Computed values

When TaNbO4F2 in P4/mmm (1 + 1 superlattice) is calculated with DFT-PBE (remark: doubtful), the reciprocal of the direction-averaged inverse hole effective mass is 1.699 m_0.
We ran DFT-PBEsol on ordered Si0.5Ge0.5C3 in P-4m2 (1 + 1 superlattice) and found that its reciprocal of the direction-averaged inverse hole effective mass is 0.422 m_0.
When MgCdZn2S4 in P3m1 (1 + 1 superlattice) is calculated with DFT-PBE, the reciprocal of the direction-averaged inverse hole effective mass is 0.545 m_0.
We ran DFT-PBEsol on MgZnSn2O6 in Pm (2 + 2 superlattice) (remark: doubtful) and found that its reciprocal of the direction-averaged inverse hole effective mass is 0.677 m_0.
We ran DFT-PBEsol on rock-salt NaCl and found that its reciprocal of the direction-averaged inverse hole effective mass is 1.242 m_0.
When MoWO6 in Fm-3m (1 + 1 superlattice) is calculated with LAK (remark: doubtful), the reciprocal of the direction-averaged inverse hole effective mass is 1.689 m_0.
We ran AM05 on ordered Al0.5Ga0.5P0.75As0.25 in Pm (2 + 2 superlattice) and found that its reciprocal of the direction-averaged inverse hole effective mass is 0.235 m_0.
We ran DFT-PBE on CsRbBr2 in P4/mmm (2 + 2 superlattice) (remark: doubtful) and found that its reciprocal of the direction-averaged inverse hole effective mass is 1.536 m_0.